Computed values

DFT (r2SCAN) gives a neutral Bi self-interstitial (Bi_i) in Na2LaBiTe4 (sodium lanthanum bismuth telluride) [P2/m] (32 atoms per supercell) a net spin moment of the cell of 1 μB and a largest spin moment on one atom of 0.272 μB.
DFT-PBEsol predicts that a Nb-on-Bi substitution (Nb_Bi) in tetragonal scheelite BiVO4 [I4_1/a] (1 out of 4) has a net spin moment of the cell of 2 μB and a largest spin moment on one atom of 0.583 μB.
DFT-PBEsol predicts that a neutral O vacancy (VO) (site 1 of 3) in SrSm2Al2O7 (strontium samarium aluminum oxide) [I4/mmm] (48 atoms per supercell) has a net spin moment of the cell of 42 μB and a largest spin moment on one atom of 5.110 μB.
DFT (r2SCAN) predicts that a neutral Mn vacancy in K2MnI5 [I4mm] (32-atom cell) has a net spin moment of the cell of 13 μB and a largest spin moment on one atom of 4.422 μB.
DFT (LDA) gives a N-on-O substitution (NO) (3-fold site) in BaSrSe2O8 [R-3] (1 out of 32) a net spin moment of the cell of 1 μB and a largest spin moment on one atom of 0.539 μB.
DFT-PBEsol gives a Cr-on-Ir substitution (CrIr) in Ca4IrO6 (calcium iridium oxide) [R-3c] (1 out of 4) a net spin moment of the cell of 3.1 μB and a largest spin moment on one atom of 1.543 μB.
rev-vdW-DF2 gives As substituting for Pb (site 1 of 2) in Pb3O4 [Pbam] (1 in 12) (remark: doubtful) a net spin moment of the cell of 0.331 μB and a largest spin moment on one atom of 0.069 μB.
PBEsol+SOC predicts that a Ni-on-Si substitution (NiSi) in FeSi-type RuSi [P2_13] (1 out of 16) (remark: doubtful: the moment doesn't fit the electron count, so bands are partly filled on this k-mesh) has a net spin moment of the cell of 0.570 μB, a largest spin moment on one atom of 0.215 μB and a largest orbital moment on one atom, in size of 0.012 μB.
r2SCAN+D4 predicts that As substituting for S (6-fold site) in SrCuInS3 [Cmcm] (1 in 18) (remark: doubtful) has a net spin moment of the cell of 1 μB.
DFT-PBEsol predicts that a Ni-on-Si substitution (NiSi) in orthorhombic BeSiN2 [Pna2_1] (1 out of 8) (remark: doubtful: the cell isn't fully relaxed) has a net spin moment of the cell of 2 μB and a largest spin moment on one atom of 1.016 μB.
r2SCAN+rVV10 gives a Re-on-Ni substitution (ReNi) in hexagonal perovskite BaNiO3 (1 out of 6) a net spin moment of the cell of 3 μB and a largest spin moment on one atom of 1.163 μB.
r2SCAN+rVV10 predicts that a neutral In vacancy (site 1 of 2) in NaIn2BiI6 [R3] (30-atom cell) has a net spin moment of the cell of 1 μB and a largest spin moment on one atom of 0.343 μB.